DFT results

compound  space group  case  functional  theoretical band gap E_g [eV]  experiment
AlInO3  R3c, no. 161  -  HSE06@PBE  3.80  -
K2NiF4-type Ba2O4Sn  -  -1.5% (001) biaxial strain  HSE06@PBE  4.48  -
GeP  -  sheet  PBE0@PBE  2.98  -
WS2  P63/mmc  -  LDA (VWN)  0.81  band gap = 1.3 eV (2H, bulk)
VZrTiS6  -  sheet  PBEsol  0.00  -
ZnSnF6  Pm  -  PBE+rVV10L  1.74  -
zinc blende AsIn  F-43m, no. 216  -2% (001) biaxial strain  PBEsol0  0.33  unstrained AsIn (zinc blende, F-43m): band gap = 0.36 eV
MoTe2  -  sheet, +2% uniaxial strain in its plane, at right angles to a shortest lattice vector  PBE  0.00  -
NaLiVO2  Pm  -  PBEsol  0.00  -
orthorhombic Br3CsPb  Pnma, no. 62  +2% axial strain along [100] at fixed cross-section  PBE  2.90  -
Br2F2Sn  Cmmm, no. 65  +2.4% (010) biaxial strain  r²SCAN+D3(BJ)  1.87  -
cubic Br6K2Sn  -  -  HSE06@PBE  2.22  -
C3TaTiV  I4mm, no. 107  -  PBEsol  0.00  -
Na3O4Sb  P-43n, no. 218  +2% (111) biaxial strain  HSE06@PBE  4.04  -
D022 Al3Hf  I4/mmm, no. 139  -  WC  0.00  -
F2O5Pb3Tl2  I4/mmm, no. 139  keeping the Pb3In2O5F2 lattice  PBE  0.37  -